Calculated properties

| Crystal | Symmetry | Theory | Result |
|---|---|---|---|
| LaRhO3 | Pnma | r²SCAN shifted to the HSE06 gap | refractive index in the long-wavelength limit 2.73; electronic contribution to the dielectric constant 7.44; n(589 nm) 3.13; long-wavelength Δn 0.067; Δn at 589 nm 0.126; lowest photon energy with direct absorption coefficient α$_{dir}$ ≥ 1 μm⁻¹ 2.34 eV |
| trigonal Li2CaNiH8 | P-3m1, No. 164 | r²SCAN shifted to the HSE06 gap | refractive index in the long-wavelength limit 2.09; electronic contribution to the dielectric constant 4.35; n(589 nm) 2.20; long-wavelength Δn 0.035; Δn at 589 nm 0.008; lowest photon energy with direct absorption coefficient α$_{dir}$ ≥ 1 μm⁻¹ 2.92 eV |
| CdGa2SnAs4 | I-42m | r²SCAN+rVV10 shifted to the HSE06 gap | refractive index in the long-wavelength limit 3.51; electronic contribution to the dielectric constant 12.3; n(589 nm) 4.25; long-wavelength Δn 0.005; Δn at 589 nm 0.047; lowest photon energy with direct absorption coefficient α$_{dir}$ ≥ 1 μm⁻¹ 0.74 eV |
| C$_{4}$H$_{4}$N$_{6}$S$_{2}$ | C2/c | r²SCAN+rVV10 shifted to the HSE06 gap | refractive index in the long-wavelength limit 1.85; electronic contribution to the dielectric constant 3.43; n(589 nm) 1.89; long-wavelength Δn 0.237; Δn at 589 nm 0.263; Abbe number 30 |
| PaSr$_{3}$Na$_{2}$S$_{6}$ | C2/m | r²SCAN+rVV10 shifted to the HSE06 gap | refractive index in the long-wavelength limit 2.09; electronic contribution to the dielectric constant 4.35; n(589 nm) 2.18; long-wavelength Δn 0.031; Δn at 589 nm 0.055; lowest photon energy with direct absorption coefficient α$_{dir}$ ≥ 1 μm⁻¹ 2.33 eV |
| MoCs$_{2}$O$_{2}$F$_{4}$ | Cmc2$_{1}$ | r²SCAN shifted to the HSE06 gap | refractive index in the long-wavelength limit 1.68; electronic contribution to the dielectric constant 2.84; n(589 nm) 1.71; long-wavelength Δn 0.176; Δn at 589 nm 0.194; Abbe number 40 |
| Fe4OF7 | Cm | r²SCAN+U shifted to the HSE06 gap | refractive index in the long-wavelength limit 1.69; electronic contribution to the dielectric constant 2.86; n(589 nm) 1.80; long-wavelength Δn 0.179; Δn at 589 nm 0.245; lowest photon energy with direct absorption coefficient α$_{dir}$ ≥ 1 μm⁻¹ 2.15 eV |
| ZrCeCa$_{2}$N$_{4}$ | P2/m | r²SCAN shifted to the HSE06 gap | refractive index in the long-wavelength limit 2.80; electronic contribution to the dielectric constant 7.81; n(589 nm) 3.37; long-wavelength Δn 0.284; Δn at 589 nm 0.468; lowest photon energy with direct absorption coefficient α$_{dir}$ ≥ 1 μm⁻¹ 1.87 eV |
| BiLi$_{4}$Rb$_{2}$Sb | Pmm2 | r²SCAN shifted to the HSE06 gap + spin-orbit coupling | refractive index in the long-wavelength limit 2.60; electronic contribution to the dielectric constant 6.73; n(589 nm) 3.12; long-wavelength Δn 0.045; Δn at 589 nm 0.136; lowest photon energy with direct absorption coefficient α$_{dir}$ ≥ 1 μm⁻¹ 1.27 eV |
| PdMgSr$_{3}$O$_{6}$ | R-3c | r²SCAN shifted to the HSE06 gap | refractive index in the long-wavelength limit 2.07; electronic contribution to the dielectric constant 4.28; n(589 nm) 2.14; long-wavelength Δn 0.083; Δn at 589 nm 0.099; Abbe number 20 |
| NaPdPaTe3 | Cmcm | r²SCAN+rVV10 shifted to the HSE06 gap | refractive index in the long-wavelength limit 3.36; electronic contribution to the dielectric constant 11.3; n(589 nm) 3.32; long-wavelength Δn 0.551; Δn at 589 nm 0.736; lowest photon energy with direct absorption coefficient α$_{dir}$ ≥ 1 μm⁻¹ 1.25 eV |
| Cu$_{3}$PSe$_{4}$ (copper selenophosphate) | I-42m | r²SCAN shifted to the HSE06 gap | refractive index in the long-wavelength limit 3.44; electronic contribution to the dielectric constant 11.8; n(589 nm) 3.20; long-wavelength Δn 0.078; Δn at 589 nm 0.403; lowest photon energy with direct absorption coefficient α$_{dir}$ ≥ 1 μm⁻¹ 1.03 eV |
| PuLu$_{2}$O$_{6}$ | Immm | r²SCAN shifted to the HSE06 gap | refractive index in the long-wavelength limit 2.54; electronic contribution to the dielectric constant 6.46; n(589 nm) 2.88; long-wavelength Δn 0.189; Δn at 589 nm 0.319; lowest photon energy with direct absorption coefficient α$_{dir}$ ≥ 1 μm⁻¹ 1.96 eV |
| MnTl$_{2}$F$_{6}$ | Fm-3m | r²SCAN+U shifted to the HSE06 gap | refractive index in the long-wavelength limit 1.77; electronic contribution to the dielectric constant 3.14; n(589 nm) 1.81; Abbe number 30; lowest photon energy with direct absorption coefficient α$_{dir}$ ≥ 1 μm⁻¹ 4.57 eV; computed optical absorption onset relative to E$_{g}$ 0.79 eV |
| NiPt2F8 | C2/m | r²SCAN+U shifted to the HSE06 gap | refractive index in the long-wavelength limit 2.03; electronic contribution to the dielectric constant 4.12; n(589 nm) 2.22; long-wavelength Δn 0.612; Δn at 589 nm 0.988; lowest photon energy with direct absorption coefficient α$_{dir}$ ≥ 1 μm⁻¹ 2.96 eV |
| CsSrVSe4 | P21/m | r²SCAN+rVV10 shifted to the HSE06 gap | refractive index in the long-wavelength limit 2.46; electronic contribution to the dielectric constant 6.05; n(589 nm) 3.07; long-wavelength Δn 0.135; Δn at 589 nm 0.544; lowest photon energy with direct absorption coefficient α$_{dir}$ ≥ 1 μm⁻¹ 2.09 eV |
| Y$_{2}$CeCs$_{3}$Se$_{6}$ | C2/m | r²SCAN+rVV10 shifted to the HSE06 gap | refractive index in the long-wavelength limit 2.07; electronic contribution to the dielectric constant 4.28; n(589 nm) 2.13; long-wavelength Δn 0.053; Δn at 589 nm 0.063; Abbe number 25 |
| CeLiCsTe$_{3}$ | P2$_{1}$/m | r²SCAN+rVV10 shifted to the HSE06 gap | refractive index in the long-wavelength limit 2.60; electronic contribution to the dielectric constant 6.78; n(589 nm) 3.01; long-wavelength Δn 0.351; Δn at 589 nm 0.668; lowest photon energy with direct absorption coefficient α$_{dir}$ ≥ 1 μm⁻¹ 1.54 eV |
| CaAg$_{2}$C$_{2}$O$_{6}$ | R-3 | r²SCAN shifted to the HSE06 gap | refractive index in the long-wavelength limit 1.77; electronic contribution to the dielectric constant 3.12; n(589 nm) 1.79; long-wavelength Δn 0.173; Δn at 589 nm 0.187; Abbe number 42 |
| HfAgCsCl$_{6}$ | P-31c | r²SCAN+rVV10 shifted to the HSE06 gap | refractive index in the long-wavelength limit 1.69; electronic contribution to the dielectric constant 2.87; n(589 nm) 1.72; long-wavelength Δn 0.018; Δn at 589 nm 0.023; Abbe number 33 |
| KPHSe3 | C2/m | r²SCAN+rVV10 shifted to the HSE06 gap | refractive index in the long-wavelength limit 2.36; electronic contribution to the dielectric constant 5.59; n(589 nm) 2.57; long-wavelength Δn 0.124; Δn at 589 nm 0.149; lowest photon energy with direct absorption coefficient α$_{dir}$ ≥ 1 μm⁻¹ 2.41 eV |
| Ba4Nb2O9 | P-3m1 | r²SCAN shifted to the HSE06 gap | refractive index in the long-wavelength limit 2.00; electronic contribution to the dielectric constant 4.02; n(589 nm) 2.05; long-wavelength Δn 0.039; Δn at 589 nm 0.042; Abbe number 31 |
| ULi$_{2}$S$_{4}$ | Imma | r²SCAN shifted to the HSE06 gap + spin-orbit coupling | refractive index in the long-wavelength limit 2.65; electronic contribution to the dielectric constant 7.01; n(589 nm) 2.98; long-wavelength Δn 0.440; Δn at 589 nm 0.726; lowest photon energy with direct absorption coefficient α$_{dir}$ ≥ 1 μm⁻¹ 1.49 eV |
| ThPbI$_{6}$ | P-31c | r²SCAN+rVV10 shifted to the HSE06 gap | refractive index in the long-wavelength limit 2.31; electronic contribution to the dielectric constant 5.34; n(589 nm) 2.50; long-wavelength Δn 0.010; Δn at 589 nm 0.027; Abbe number 8.3 |